Computed values

Task: estimate the r²SCAN result for a (100) film of Lu2Pd2In (about 8 Å thick (on the ordered crystal's own axes), with Hf for the outermost Lu) (remark: doubtful).
Answer: density of electronic states g(E) within roughly 0.2 eV on either side of the Fermi level 0.711 states/eV per atom

Task: estimate the PBE+SOC result for HfZrC2 in P4/mmm.
Answer: density of electronic states g(E) within roughly 0.2 eV on either side of the Fermi level 0.131 states/eV per atom

Task: estimate the optB88-vdW result for the (10-11) surface of GeBi2Se2Te2 in R-3m (10.7 Å film) (remark: doubtful).
Answer: density of electronic states g(E) within roughly 0.2 eV on either side of the Fermi level 0.200 states/eV per atom

Task: estimate the BLYP result for the (112̄0) surface plane of rhombohedral TiCrC₂ in No. 166 (film thickness 8.8 Å).
Answer: density of electronic states g(E) within roughly 0.2 eV on either side of the Fermi level 0.489 states/eV per atom

Task: estimate the r²SCAN result for the (100) surface of ThRu2Ge2 in I4/mmm (6.4 Å film).
Answer: density of electronic states g(E) within roughly 0.2 eV on either side of the Fermi level 0.803 states/eV per atom

Q: What does PW91 give for a nanosheet of trigonal PbSi₃C₃Sn in No. 156 (2 ML) (remark: doubtful: the k-mesh, or the interpolation on it, may be too coarse)?
A: The density of electronic states g(E) within roughly 0.2 eV on either side of the Fermi level is 0.211 states/eV per atom.

Q: What does GGA-PBE give for the (0 1 0) surface plane of orthorhombic NbWMo in No. 42 (film thickness 6.7 Å)?
A: The density of electronic states g(E) within roughly 0.2 eV on either side of the Fermi level is 1.014 states/eV per atom.

Task: estimate the GGA-PBEsol result for monoclinic SnGe₂ in No. 12.
Answer: density of electronic states g(E) within roughly 0.2 eV on either side of the Fermi level 0.049 states/eV per atom

Q: What does GGA-PBE give for the (0 1 0) surface plane of orthorhombic PdNiGe in No. 38 (film thickness 16.6 Å)?
A: The density of electronic states g(E) within roughly 0.2 eV on either side of the Fermi level is 0.360 states/eV per atom.

Q: What does GGA-PBE give for hexagonal ordered TaAs₀.₅P₀.₅ in No. 187?
A: The density of electronic states g(E) within roughly 0.2 eV on either side of the Fermi level is 0.164 states/eV per atom, the arithmetic mean of the Voigt and Reuss shear moduli is 116.3 GPa, the modulus of elasticity (Hill average) is 289.0 GPa, the elastic stiffness c11 is 268.4 GPa, the elastic stiffness c12 is 107.2 GPa and the elastic stiffness c13 is 147.1 GPa.

Task: estimate the vdW-DF2 result for cubic NaTl in No. 221.
Answer: density of electronic states g(E) within roughly 0.2 eV on either side of the Fermi level 0.546 states/eV per atom and ⟨vF⟩ 9.336 10⁵ m/s

Task: estimate the LDA result for the (112̄0) surface plane of hexagonal ordered Ta₀.₅Nb₀.₅C in No. 187 (film thickness 9.2 Å).
Answer: density of electronic states g(E) within roughly 0.2 eV on either side of the Fermi level 0.360 states/eV per atom

Q: What does r²SCAN+rVV10 give for the (0 0 1) surface plane of monoclinic NiAl₅ in No. 10 (film thickness 19.4 Å) (remark: doubtful: the cells may differ in a second way, such as a distortion that only some of them made, so their differences needn't come from the stated change)?
A: The density of electronic states g(E) within roughly 0.2 eV on either side of the Fermi level is 0.376 states/eV per atom.

Task: estimate the r²SCAN+rVV10 result for the (101̄0) surface plane of rhombohedral NiAl in No. 166 (film thickness 5.5 Å).
Answer: density of electronic states g(E) within roughly 0.2 eV on either side of the Fermi level 0.687 states/eV per atom

Task: estimate the r²SCAN result for the (101̄0) surface plane of rhombohedral ordered Hf₀.₅Zr₀.₅N in No. 166 (film thickness 3.7 Å).
Answer: density of electronic states g(E) within roughly 0.2 eV on either side of the Fermi level 0.425 states/eV per atom

Task: estimate the r²SCAN result for the (1 1 0) surface plane of cubic LuH₂ (film thickness 8.8 Å).
Answer: density of electronic states g(E) within roughly 0.2 eV on either side of the Fermi level 0.203 states/eV per atom

Task: estimate the r²SCAN result for the (0 0 1) surface plane of bct In (film thickness 13.6 Å).
Answer: density of electronic states g(E) within roughly 0.2 eV on either side of the Fermi level 0.407 states/eV per atom

Task: estimate the rev-vdW-DF2 result for tetragonal TiNb₂CN₂ in No. 107.
Answer: density of electronic states g(E) within roughly 0.2 eV on either side of the Fermi level 0.407 states/eV per atom

Task: estimate the GGA-PBEsol result for the (101̄0) surface plane of rhombohedral ZrTaC₂ in No. 166 (film thickness 3.7 Å).
Answer: density of electronic states g(E) within roughly 0.2 eV on either side of the Fermi level 0.351 states/eV per atom

Q: What does r²SCAN give for the (1 1 1) surface plane of cubic W in No. 229 (film thickness 7.4 Å)?
A: The density of electronic states g(E) within roughly 0.2 eV on either side of the Fermi level is 0.937 states/eV per atom.

Q: What does LDA give for Ge2SiC in P3m1?
A: The density of electronic states g(E) within roughly 0.2 eV on either side of the Fermi level is 0.140 states/eV per atom.

Task: estimate the r²SCAN+rVV10 result for a nanosheet of rhombohedral TaS₂ in No. 166 (3 ML).
Answer: density of electronic states g(E) within roughly 0.2 eV on either side of the Fermi level 0.460 states/eV per atom

Task: estimate the r²SCAN result for the (111) surface of Cs2TaCl6 in Fm-3m (18.4 Å film).
Answer: density of electronic states g(E) within roughly 0.2 eV on either side of the Fermi level 1.036 states/eV per atom

Q: What does GGA-PBEsol give for the (100) surface of CoCu4 in C2/m (10.9 Å film)?
A: The density of electronic states g(E) within roughly 0.2 eV on either side of the Fermi level is 0.820 states/eV per atom, the electron spin polarization in an energy window around EF is -56.38 % and the highest spin magnetic moment among all atomic sites is 1.556 μB.